With DD-r2SCAN, we obtain for the Fe–Sn complex (Fe_Ga–Sn_Ga) in gallium(III) nitride (GaN) (M_tot = 5 μ_B at q = +1, M_tot = 4 μ_B at q = 0, metastable state at q = 0) (remark: such barriers missed their lab check, and real ones can be far lower) a classical capture barrier from the configuration-coordinate curves (electron capture at charge +1) of 0.16 eV, a Marcus capture barrier (electron capture at charge +1) of 0.13 eV, a classical capture barrier from the configuration-coordinate curves (hole capture at charge 0) of 1.83 eV and a Marcus capture barrier (hole capture at charge 0) of 1.88 eV.